Computed values

CdSnGeO₅ in C2/c, No. 15, neutral tin vacancy defect, 32-atom cell, from the pure elements by PBEsol -> E_f 11.6 eV
ZrTiAg in I4mm, (110) surface, 8.7 Å film by LDA -> average DOS within approximately ±0.2 eV of the Fermi level 1.390 states/eV per atom
ordered Cs₀.₅Rb₁.₅KAs in P3m1, No. 156, tin substitutional on arsenic (next to 1 Cs, 3 K and 7 Rb), 1 in 8 by r2SCAN -> substitution energy 1.6 eV
ScTiNi in P-62m, No. 189, (10-10)-oriented surface, 9.1 Å film by HSE06 -> average DOS within approximately ±0.2 eV of the Fermi level 0.676 states/eV per atom